wurtzite AlN doped with 8.33% Fe on the cation sites, fully relaxed Al44Fe4N48 supercell, one special quasi-random structure by r2SCAN+rVV10 (remark: not checked against measurements) → a 3.114 Å, cell length c 4.990 Å
glassy CaMgSi2O6, over 5 realizations of a 110-atom cell by r2SCAN on r2SCAN+rVV10 geometries (remark: a learned potential made the glass) → calculated median Γ-point band gap including tail states 4.63 eV
tetragonal SrTiO3 (space group I4/mcm), Au on Ti's site, charge -2, spin 1/2, about C1 symmetry, nucleus: Ti with 6 O at 1.84 to 2.07 Å, 3.87 Å from the atom with the most spin by PBEsol on HSE06 geometries (remark: hardly checked against measurements for such a metal; this charge is never the stable one; some of the distortion may be the host's own) → ⁴⁷Ti isotropic hyperfine coupling constant -5.56 MHz, ⁴⁷Ti anisotropic hyperfine coupling b (A∥ = a + 2b) -1.47 MHz
amorphous GeO2, reaction Ge-O + HCl → Ge-Cl + H-O of one molecule with one Ge-O bond, at one 1.75 Å bond picked as typical, with the attacked Ge bonded to 4 O, and the leaving O to 2 Ge at an angle of 126° to the bond by PBE0-D3(BJ) on r2SCAN+rVV10 geometries (remark: a learned potential made the glass) → calculated HOMO–LUMO gap at Γ of the initial molecule-free cell 5.89 eV, calculated HOMO–LUMO gap of the reactant-complex cell at Γ 5.13 eV, calculated product-state energy gap of the cell at the Gamma point 5.55 eV